Simulation summary

bond scission of adsorbed CH$_{3}$CH$_{2}$CH$_{2}$CH$_{3}$ that gives CH$_{3}$CH$_{2}$CH$_{2}$CH$_{2}$* and H* on ruthenium (10$\bar{1}$5) by r2SCAN+rVV10//rev-vdW-DF2 (remark: the same calculation in rev-vdW-DF2 missed its lab check) → E$_{TS}$ − E$_{IS}$, with the adsorbed reactant as initial state 0.49 eV, energy of the activated complex relative to the reactant in the gas phase -0.58 eV